Simulation summary

According to DFT-r2SCAN, an O atom (bonded to 1 In and 2 Ga; 1.98 Å from the defect) at interstitial H (charge -1; as a hydroxyl; nearest metals In at 2.6 Å, In at 2.7 Å, Ga at 2.8 Å, In at 2.8 Å and In at 3.0 Å) in non-crystalline InGaZnO4 formed by cooling at 270 kelvin per picosecond (remark: such values missed their lab check; a learned potential made the glass; metals trap two of the electrons, and in HSE06 such forms are almost never as stable as charge +1; includes a lasting rearrangement of the glass; the sign means little, as η is near 1) has a quadrupole coupling C_Q of ¹⁷O of 4.07 MHz and a field-gradient asymmetry η of 0.98.